Calculated properties

Calculations on a vacant oxygen site adjacent to a scandium-on-hafnium substitution (Vac_O–Sc_Hf) in orthorhombic HfO2 (hafnium(IV) oxide) (space group Pca2_1) (charge +2, spin 1/2, on the O site with 3 Hf at a mean 2.10 Å, about C1 symmetry, nucleus: Sc with 6 O at 2.05 to 2.26 Å, part of the defect, 2.26 Å from the atom with the most spin) with PBEsol on HSE06 geometries (remark: not checked against measurements; the electron may be partly the host's own; the sign means little, as η is near 1) yield an e²qQ/h of ⁴⁵Sc of -32.0 MHz.
With PBEsol on HSE06 geometries, we obtain for a scandium-on-aluminum substitution adjacent to a carbon-on-nitrogen substitution (Sc_Al–C_N) in wurtzite aluminium nitride (charge 0, spin 1/2, about C3v symmetry, nucleus: Sc with 3 N at 2.04 to 2.05 Å and 1 C at 2.12 Å, part of the defect, 2.12 Å from the atom with the most spin) (remark: not checked against measurements) an e²qQ/h of ⁴⁵Sc of -26.4 MHz.